Calculated properties

When the (112̄0) facet of Y₂TeS (R3m, rhombohedral) (slab thickness = 9.9 Å) is calculated with BLYP, the electronic DOS in a window of about ±0.2 eV centered on the Fermi energy is 0.704 states/eV per atom.
We ran DFT (r2SCAN) on the (100) facet of SrCa₂Ga₂ (P4/mbm, tetragonal) (slab thickness = 12.3 Å) (remark: doubtful) and found that its electronic DOS in a window of about ±0.2 eV centered on the Fermi energy is 0.801 states/eV per atom.
When the (10-10) surface of WCr2 (P63/mmc) (4.1 Å film) is calculated with hybrid DFT (HSE06), the electronic DOS in a window of about ±0.2 eV centered on the Fermi energy is 0.351 states/eV per atom.
When the (100) facet of VIr₈ (I4/mmm, tetragonal) (slab thickness = 8.1 Å) is calculated with r2SCAN+SOC, the electronic DOS in a window of about ±0.2 eV centered on the Fermi energy is 0.985 states/eV per atom.
We ran vdW-DF-cx on the (112̄0) facet of Hf₂ZrVN₄ (R3m, rhombohedral) (slab thickness = 4.7 Å) and found that its electronic DOS in a window of about ±0.2 eV centered on the Fermi energy is 0.430 states/eV per atom.
When the (10-10) surface of BaIrGa2 (P63/mmc) (11.1 Å film) is calculated with vdW-DF-cx, the electronic DOS in a window of about ±0.2 eV centered on the Fermi energy is 0.791 states/eV per atom.
We ran hybrid DFT (HSE06) on Ba2CuN2 (I4/mmm) and found that its electronic DOS in a window of about ±0.2 eV centered on the Fermi energy is 0.625 states/eV per atom.
When HfZrNbS₆ (P312, trigonal) is calculated with HSE06+D3(BJ), the electronic DOS in a window of about ±0.2 eV centered on the Fermi energy is 0.392 states/eV per atom.
When the (100) facet of Co₃Pt₄Ni₂ (C2/m, monoclinic) (slab thickness = 7.8 Å) is calculated with DFT-PBEsol, the electronic DOS in a window of about ±0.2 eV centered on the Fermi energy is 1.210 states/eV per atom, the near-E_F spin polarization is -60.01 % and the maximum spin magnetic moment on a single atom is 2.043 μB.
When the (110) surface of MoIr (P4/mmm) (9.7 Å film) is calculated with HISS+SOC, the electronic DOS in a window of about ±0.2 eV centered on the Fermi energy is 0.605 states/eV per atom.
When the (112̄0) facet of VW₃CN₃ (P3m1, trigonal) (slab thickness = 7.1 Å) is calculated with DFT-PBEsol, the electronic DOS in a window of about ±0.2 eV centered on the Fermi energy is 0.450 states/eV per atom.
We ran DFT (r2SCAN) on Ag₂MoBr₆ (R3̄, rhombohedral) and found that its electronic DOS in a window of about ±0.2 eV centered on the Fermi energy is 0.549 states/eV per atom, its near-E_F spin polarization is 96.87 % and its maximum spin magnetic moment on a single atom is 1.956 μB.
When RhCo (P4/mmm, tetragonal) is calculated with WC, the electronic DOS in a window of about ±0.2 eV centered on the Fermi energy is 1.788 states/eV per atom, the mean magnitude of the group velocity on the Fermi surface is 3.134 10⁵ m/s, the near-E_F spin polarization is -4.08 % and the maximum spin magnetic moment on a single atom is 1.647 μB.
We ran GAM on the (110) facet of TiW₂CrN₂ (P4mm, tetragonal) (slab thickness = 4.2 Å) and found that its electronic DOS in a window of about ±0.2 eV centered on the Fermi energy is 0.758 states/eV per atom.
We ran hybrid DFT (HSE06) on the (112̄0) facet of CoPt₃ (R3̄m, rhombohedral) (slab thickness = 4.1 Å) and found that its electronic DOS in a window of about ±0.2 eV centered on the Fermi energy is 0.303 states/eV per atom, its near-E_F spin polarization is -20.94 % and its maximum spin magnetic moment on a single atom is 2.473 μB.
We ran DFT (r2SCAN) on the (100) facet of CaRh₂GaGe (P4/nmm, tetragonal) (slab thickness = 8.3 Å) and found that its electronic DOS in a window of about ±0.2 eV centered on the Fermi energy is 0.428 states/eV per atom.
We ran hybrid DFT (HSE06) on the (001) facet of Mg₈Ga (I4/mmm, tetragonal) (slab thickness = 4.4 Å) and found that its electronic DOS in a window of about ±0.2 eV centered on the Fermi energy is 0.645 states/eV per atom.
When the (110) surface of Ni2CuAl (Pmmm) (8.2 Å film) is calculated with DFT (r2SCAN), the electronic DOS in a window of about ±0.2 eV centered on the Fermi energy is 0.414 states/eV per atom.
When the (010) surface of Sc3Ir2Co (Cmmm) (6.7 Å film) is calculated with hybrid DFT (HSE06), the electronic DOS in a window of about ±0.2 eV centered on the Fermi energy is 0.372 states/eV per atom, the near-E_F spin polarization is 15.33 % and the maximum spin magnetic moment on a single atom is 1.846 μB.
We ran DFT-PBEsol on the (110) surface of MgScZr2 (P4mm) (6.7 Å film) and found that its electronic DOS in a window of about ±0.2 eV centered on the Fermi energy is 1.479 states/eV per atom.
We ran hybrid DFT (HSE06) on CoPtNiAl (R3m) and found that its electronic DOS in a window of about ±0.2 eV centered on the Fermi energy is 0.325 states/eV per atom, its near-E_F spin polarization is -21.02 % and its maximum spin magnetic moment on a single atom is 1.850 μB.
When a thin film exposing the (101̄0) face of Ca₂Cu₃ (~11 Å thick, outermost Ca replaced by Eu) is calculated with hybrid DFT (HSE06) (remark: doubtful), the electronic DOS in a window of about ±0.2 eV centered on the Fermi energy is 0.454 states/eV per atom.
We ran r2SCAN+rVV10 on the (101̄0) facet of Sc₃FeGa₃Sn₂ (P6̄2m, hexagonal) (slab thickness = 6.0 Å) and found that its electronic DOS in a window of about ±0.2 eV centered on the Fermi energy is 0.564 states/eV per atom.
When the (100) facet of Sc₄Ru₃Fe (I4/mmm, tetragonal) (slab thickness = 4.5 Å) is calculated with DFT (r2SCAN) (remark: doubtful), the electronic DOS in a window of about ±0.2 eV centered on the Fermi energy is 0.727 states/eV per atom and the near-E_F spin polarization is -27.01 %.